Calculated properties

Crystal & Symmetry & System & Method & Remark & Result \\
\hline
SO$_{4}$²⁻ binding to [Al(H$_{2}$O)$_{6}$]³⁺ in water to give [Al(SO$_{4}$)(H$_{2}$O)$_{5}$]⁺ with release of H$_{2}$O & - & ligand, in any protonation state: sulfate & DLPNO-CCSD(T)/CBS//B3LYP-D4 plus ωB97M-V/SMD solvation with no outer waters & the same calculation in ωB97M-V/SMD missed its lab check; the method's mean absolute error on like measurements is 9.5 log units & base-10 logarithm of the binding constant K at 25 °C 18.0 \\
BaMg$_{2}$Pb$_{2}$ & P4/nmm, No. 129 & r2SCAN-relaxed structure & r²SCAN & - & resistivity–mean free path product for transport along a, constant-λ approximation 21.0 ×10⁻¹⁶ Ω m²; ρλ along the c axis at constant λ 460 ×10⁻¹⁶ Ω m²; resistivity × mean free path (constant MFP, based on direction-averaged conductivity) 30.8 ×10⁻¹⁶ Ω m² \\
InGaZnO$_{4}$ (amorphous, low density, 5.24 g/cm³) & - & O atom (bonded to 2 In and 1 Zn; 2.97 Å from the defect) at an O vacancy (charge +2; the missing O was bonded to 1 In, 2 Ga and 1 Zn; nearest metals Ga at 1.9 Å, Ga at 2.0 Å, Zn at 2.1 Å, In at 2.5 Å and Zn at 3.7 Å) & r²SCAN & not checked against measurements; a learned potential made the glass; includes a lasting rearrangement of the glass; without the cell's charged background, about 0.2 eV higher per unit of positive charge; with the core hole its sign may differ & initial-state chemical shift of the O 1s binding energy from its mean in the defect-free film -0.22 eV; initial-state O 1s core-level binding energy shift relative to the same atom in the defect-free structure 0.04 eV \\
4H-SiC & P63mc & interstitial Fe, 4H polytype, charge -2, no free-carrier scattering, 1e20 defects/cm³, averaged over directions & PBEsol (partly with r2SCAN force constants) + T-matrix and Boltzmann transport & the same calculation in r2SCAN missed its lab check on dopants that give free carriers; the defect's scattering is probably a little low; from a small supercell, whose images affect the defect strongly & 200 K lattice thermal conductivity 306 W m⁻¹ K⁻¹; 400 K lattice thermal conductivity 136 W m⁻¹ K⁻¹; 600 K lattice thermal conductivity 93.3 W m⁻¹ K⁻¹ \\
Si2N2O & Cmc21 & vacancy of Si, charge +1, spin 1/2, about C1 symmetry, nucleus: O with 1 Si at 1.64 Å, with the most spin & HSE06 & the state is in doubt & ¹⁷O Fermi contact term -36.7 MHz; b(¹⁷O) in A∥ = a + 2b -120 MHz; ¹⁷O C$_{Q}$ -13.3 MHz; η 0.42; Voronoi spin population of the atom 0.796 electrons; l = 0 projected spin population in the atom's PAW sphere 0.010 electrons \\
reaction of the HF$_{2}$⁻ anion with Al(OH)$_{2}$(H$_{2}$O)–NHAl(OH)$_{2}$(H$_{2}$O) (model compound for AlN) that cleaves the Al–N linkage in water & - & 3 additional explicit H₂O, etchant at 1 mol L⁻¹, path starting with binding of the new group at the metal center & ωB97M-V/SMD//B3LYP-D4 & this method missed its lab check; includes the metal's uptake of water; the metal may hold too few waters; forms with a further bridge, which can be much lower, were left out & ΔG(separated reactants → product complex) at 25 °C -104.1 kJ mol⁻¹ \\
an extra Li atom in amorphous WN & - & relaxed from the largest voids, mean over sites & PBEsol on r2SCAN geometries & not checked against measurements; a learned potential made the glass & solution energy referenced to bulk Li -1.25 eV \\
Sc-doped polar orthorhombic Hf$_{0.5}$Zr$_{0.5}$O$_{2}$ (Pca2₁) with Sc on 6.25% of cation sites and charge-compensating vacancies on 1.56% of O sites & - & (001) film, -1% biaxial strain, Hf$_{15}$Zr$_{15}$Sc$_{2}$O$_{63}$ SQS cell, single domain, axis 1 = long axis, axis 3 ∥ P (fluorite reference) & r²SCAN & not checked against measurements & stiffness coefficient C11 401 GPa; stiffness coefficient C22 400 GPa; stiffness coefficient C33 410 GPa; stiffness coefficient C23 140 GPa; stiffness coefficient C13 123 GPa; stiffness coefficient C12 168 GPa \\
amorphous ternary oxide containing indium and zinc in a mole ratio of 1 to 2 & - & In atom (neighbours O at 2.05, 2.12, 2.13, 2.15 and 2.17 Å; nearest metal Zn at 2.91 Å), defect-free quenched configuration #1 & r²SCAN & not checked against measurements; a learned potential made the glass & initial-state chemical shift of the In 1s binding energy from its mean in the defect-free film -0.12 eV \\
Zr3AlN & Cmcm & r2SCAN structure, axes a < c < b & r2SCAN + spin-orbit coupling & - & mean Fermi velocity v$_{F}$ 4.46 ×10⁵ m/s \\
amorphous MoO3 with 4.1 OH per nm² (a model of molybdenum's native oxide) & - & reaction O-H* + MoO2Cl2 → O-MoO2Cl* + HCl at a full inhibitor layer of aniline (bound by aniline + OH* → C6H6N* + H2O; 2.7 per nm²), 1.46 nm² cell & optB88-vdW//r2SCAN+rVV10 & not checked against measurements; from a constrained structure, not a true saddle; one patch of a glass that a learned potential made & transition-state energy referenced to the reactants at infinite separation -0.04 eV; E$_{TS}$ − E$_{IS}$, with the adsorbed state as initial state (IS) 0.94 eV; change in transition-state energy on inhibition, inhibited minus uninhibited, most favourable site on each surface -0.04 eV \\
wurtzite BeO & - & Mg incorporated on the Be sublattice, charge state 0, defect concentration 1×10²⁰ cm⁻³, orientational average & HSE06 (partly with r2SCAN force constants) + T-matrix and Boltzmann transport & the same calculation in r2SCAN missed its lab check & 200 K lattice thermal conductivity 302 W m⁻¹ K⁻¹; 400 K lattice thermal conductivity 166 W m⁻¹ K⁻¹; 600 K lattice thermal conductivity 114 W m⁻¹ K⁻¹ \\
substitutional defect N_O in an unsupported BiOCl sheet one monolayer thick & - & - & HSE06 & one charge is never the lowest in HSE06 (negative U); such values missed their lab check & ε(2+/+) − E$_{v}$ 1.39 eV; E$_{c}$ − ε(2+/+) 2.38 eV; vacuum-aligned ε(+2/+1) -6.79 eV; ε(+/0) − E$_{v}$ 1.14 eV; E$_{c}$ − ε(+/0) 2.63 eV; vacuum-aligned ε(+1/0) -7.04 eV \\
gas-phase silylation reaction SiH(CH$_{3}$)$_{3}$ + SiH$_{4}$ → CH$_{3}$Si(CH$_{3}$)$_{2}$SiH$_{3}$ + H$_{2}$ & - & - & ωB97X-D3(BJ) & - & ΔS of reaction at 1 bar and 298 K -14.3 J/(mol K); zero-point energy correction to the reaction enthalpy -11.8 kJ mol⁻¹ \\
organosilicate glass (SiCOH) with CH2 as a quarter of its bridges (modelled as Si32C16O48H32) & - & reaction Si-O + HCl → Si-Cl + H-O of one molecule with one Si-O bond, lowest found in a search over such bonds & PBE0-D3(BJ) on r2SCAN+rVV10 geometries & barely checked against measurements; the glass is a bond-switching model; probably about 0.2 eV too low, to judge by coupled cluster on molecules; the attacked bond doesn't fully break & E(TS) − E(free molecule) − E(empty glass) 0.88 eV \\
the reaction AlH2(Me-amd)* → AlH(Me-amd)* + H* on Ir(111) & - & Me-amd: N,N'-dimethylacetamidinate & harmonic transition-state theory on rev-vdW-DF2 & this method missed its lab check on barriers & log10 of the fraction of gas-phase collisions with the surface that lead to reaction at 300 °C 0.0 \\
the aqueous cleavage of the Hf-O bond of Hf(OH)3-OHf(OH)3 (a cluster model of HfO2) by F⁻ & - & 3 further explicit waters, etchant at 1 mol/L, a path on which the metal first binds the new group & LC-ωPBE-D3(BJ)/SMD//B3LYP-D4 & this method missed its lab check; the metal has fewer neighbors than in many solids, so may react far more easily than its film; the metal may hold too few waters; ωB97M-V's barriers on metals are below measured ones; forms with a further bridge, which can be much lower, were left out & maximum Gibbs energy rise from the reactants or any minimum to a later transition state at 25 °C 52.3 kJ mol⁻¹; log10 of the Eyring rate constant per bond (s⁻¹) at 25 °C and 1 M etchant 3.6 \\
wurtzite AlN & - & Mo in an interstitial position, uncharged defects, mean over crystal directions & r2SCAN + T-matrix and Boltzmann transport & this method missed its lab check & number density of defects degrading the 300 K lattice thermal conductivity by 10% 3.8e+18 cm⁻³; number density of defects degrading the 300 K lattice thermal conductivity by 50% 4.6e+19 cm⁻³ \\
Ta$_{4}$N$_{3}$ & I4/mmm, No. 139 & Cu incorporated on the N sublattice, ordered alloy, lowest-energy inequivalent site, rich limits from the pure elements or spontaneous vacancy formation, competing phases ignored & r²SCAN & not checked against measurements & heat of solution of bulk copper at the Ta-rich limit 3.65 eV; heat of solution of bulk copper at the N-rich limit 4.02 eV \\
the reaction Si(CH3)2(N(CH3)2)* → N(CH3)2* + Si(CH3)2* on W(110) & - & - & rev-vdW-DF2 & not checked against measurements & energy of reaction with all species adsorbed separately -0.09 eV \\
Ti & P6$_{3}$/mmc, No. 194 & deformation-type intrinsic stacking fault (I2) on (0001) & PBEsol on r2SCAN geometries & not checked against measurements & planar fault energy 324 mJ/m² \\
reaction MoH2Cp2* → MoHCp2* + H* on Mo(110) precovered with 11.4 H per nm² & - & 1.75 nm² surface supercell & harmonic transition-state theory on RPBE//rev-vdW-DF2 & may be too fast, as any rise to the separated fragments isn't counted & common logarithm of the reaction probability per surface collision from the gas phase at 300 °C, layer blocking not included 0.0 \\
single Ta atom on freestanding InSe monolayer with one Se vacancy in the top Se layer & - & - & rev-vdW-DF2 on r2SCAN+rVV10 geometries & the same calculation in r2SCAN+rVV10 missed its lab check; a lower state that displaces an atom of the sheet isn't counted & binding energy at the most stable site, relative to the free atom (positive = bound) 5.04 eV; relative energy of the deepest site (zero: adatom on pristine sheet) -0.17 eV \\
Cu self-diffusion along the coherent interface of Cu(111) with two sheets of h-BN & - & matched at 1:1 surface cells, rotated by 0°, BN strained by 0.7% and 0.7% & rev-vdW-DF2 & the same calculation in r2SCAN missed its lab check; an idealized interface & Q along [-101] (formation + migration) 1.32 eV; Q along [1-21] (formation + migration) 1.32 eV; activation energy difference relative to bulk diffusion, along the easiest direction -0.52 eV \\